formula, system, functional, remark, thermochemical threshold energy at 0 K [eV]
SiCl2⁻ + AsH3⁺ ion-pair channel of gas-phase SiCl2(AsH3) under electron impact, -, ωB97M-V//ωB97X-D3(BJ), not checked against measurements, 8.78
gas-phase dissociative electron attachment e⁻ + Zr(NEt2) → Zr + NEt2⁻, -, PBE0-D3(BJ)//ωB97X-D3(BJ), not checked against measurements; a ground state's spin is unsure; an atom's spin-orbit lowering may be too small, 2.88
gas-phase F⁺ formation via e⁻ + BeF → Be + F⁺ + 2e⁻, -, CCSD(T)//ωB97X-D3(BJ), not checked against measurements, 23.11
gas-phase dissociative electron attachment e⁻ + GeMe3Et → GeMe3⁻ + C2H5, -, r²SCAN-D4//ωB97X-D3(BJ), not checked against measurements, 1.84
the gas-phase ion-pair formation e⁻ + Al(NH2)3 → Al(NH2)2⁺ + NH2⁻ + e⁻, -, B2GP-PLYP-D3(BJ)//ωB97X-D3(BJ), not checked against measurements, 10.51
gas-phase ion-pair formation e⁻ + TaCl(OMe) → Ta(OMe)⁺ + Cl⁻ + e⁻, -, PBE0-D3(BJ)//ωB97X-D3(BJ), not checked against measurements; a ground state's spin is unsure, 8.24
the gas-phase dissociative ionization e⁻ + InH3(NH3) → InH3⁺ (as loosely held pieces) + NH3 + 2 e⁻, -, B2GP-PLYP-D3(BJ)//ωB97X-D3(BJ), not checked against measurements, 10.20
the gas-phase dissociative electron attachment e⁻ + SiH(OSiH3) → SiH⁻ + SiH3O, -, r²SCAN-D4//ωB97X-D3(BJ), not checked against measurements, 3.57
gas-phase dissociative electron attachment e⁻ + OMCTS → C7H21O4Si4 (SMILES C[Si]1O[Si](C)(C)O[Si](C)(C)O[Si](C)(C)O1) + CH3⁻, parent molecule: octamethylcyclotetrasiloxane, ωB97M-V//ωB97X-D3(BJ), not checked against measurements, 4.15
Si(NH2)3⁻ + F dissociation channel of electron attachment to an isolated SiF(NH2)3 molecule, -, B2GP-PLYP-D3(BJ)//ωB97X-D3(BJ), not checked against measurements, 6.33
gas-phase dissociative electron attachment e⁻ + Ru(CO)(NH3) → Ru(NH3)⁻ (as loosely held pieces) + CO, -, B2GP-PLYP-D3(BJ)//ωB97X-D3(BJ), not checked against measurements, 2.38
gas-phase dissociative electron attachment e⁻ + CoCl(tmeda) → CoCl⁻ + tmeda, tmeda: tetramethylethylenediamine, ωB97M-V//ωB97X-D3(BJ), not checked against measurements, 0.78
gas-phase dissociative ionization e⁻ + SiHMe(OEt) → SiHMe + OEt⁺ (rearranged) + 2 e⁻, -, B2GP-PLYP-D3(BJ)//ωB97X-D3(BJ), not checked against measurements, 10.13
gas-phase dissociative electron attachment e⁻ + SbCl2(SMe) → SbCl2⁻ + SMe, -, r²SCAN-D4//ωB97X-D3(BJ), not checked against measurements; a ground state's spin is unsure, 0.73
Ag(N2)⁻ + Cl dissociation channel of electron attachment to an isolated AgCl(N2) molecule, -, PBE0-D3(BJ)//ωB97X-D3(BJ), not checked against measurements, 2.49
gas-phase dissociative electron attachment e⁻ + BCl2(NMe2) → BCl2 + NMe2⁻, -, ωB97M-V//ωB97X-D3(BJ), not checked against measurements, 4.96
electron-induced dipolar dissociation of gaseous RuO2(OH) into RuO2⁺ and OH⁻, -, CCSD(T)//ωB97X-D3(BJ), not checked against measurements; some of this molecule's thresholds have a large triples correction, 11.35
gas-phase ion-pair formation e⁻ + LaCl2(OiPr) → LaCl2⁺ + OiPr⁻ + e⁻, -, B2GP-PLYP-D3(BJ)//ωB97X-D3(BJ), not checked against measurements, 9.23
gas-phase dissociative ionization e⁻ + AlMeI → AlI⁺ + CH3 + 2 e⁻, -, ωB97M-V//ωB97X-D3(BJ), not checked against measurements, 10.17
gas-phase dissociative ionization e⁻ + NbO(OMe)3 → Nb(OMe)3⁺ + O + 2 e⁻, -, PBE0-D3(BJ)//ωB97X-D3(BJ), not checked against measurements, 13.20
the gas-phase dissociative electron attachment e⁻ + ScCl2(OEt) → ScCl(OEt) + Cl⁻, -, r²SCAN-D4//ωB97X-D3(BJ), not checked against measurements, 1.72
reaction Mo(O2CH)3(g) + e⁻ → Mo(O2CH)2(g) + O2CH⁻(g), -, B2GP-PLYP-D3(BJ)//ωB97X-D3(BJ), not checked against measurements, 0.67
reaction CoF2(OH)(g) + e⁻ → CoF2(g) + OH⁻(g), -, B2GP-PLYP-D3(BJ)//ωB97X-D3(BJ), not checked against measurements, 0.15
the gas-phase dissociative electron attachment e⁻ + HfI(NMe2)3 → HfI(NMe2)2 + NMe2⁻, -, ωB97M-V//ωB97X-D3(BJ), not checked against measurements, 3.83
gas-phase ion-pair formation e⁻ + ZnH(OtBu) → Zn(OtBu)⁺ + H⁻ + e⁻, -, ωB97M-V//ωB97X-D3(BJ), not checked against measurements, 10.73
"process e⁻ + Sn(SH) → Sn⁻ + SH (DEA, gas phase)", -, r²SCAN-D4//ωB97X-D3(BJ), not checked against measurements, 1.69
the gas-phase dissociative ionization e⁻ + Mg(OH)(OiPr) → Mg(OH)⁺ + OiPr + 2 e⁻, -, r²SCAN-D4//ωB97X-D3(BJ), not checked against measurements, 11.32
gas-phase dissociative ionization e⁻ + MgCl(OEt) → MgCl + OEt⁺ (rearranged) + 2 e⁻, -, ωB97M-V//ωB97X-D3(BJ), not checked against measurements, 10.29
gas-phase dissociative ionization e⁻ + SiMe3(OH) → SiMe2(OH) + CH3⁺ + 2 e⁻, -, B2GP-PLYP-D3(BJ)//ωB97X-D3(BJ), not checked against measurements, 13.65
gas-phase ion-pair formation e⁻ + c-C4H7F → C4H7⁺ (SMILES [CH]1CCC1) + F⁻ + e⁻, parent molecule: fluorocyclobutane, r²SCAN-D4//ωB97X-D3(BJ), not checked against measurements, 8.51
gas-phase reaction e + YF2 → YF + F⁺ + 2e, -, r²SCAN-D4//ωB97X-D3(BJ), not checked against measurements, 24.26
gas-phase reaction e + GaCl2Br → GaCl2 + Br⁺ + 2e, -, r²SCAN-D4//ωB97X-D3(BJ), not checked against measurements, 15.35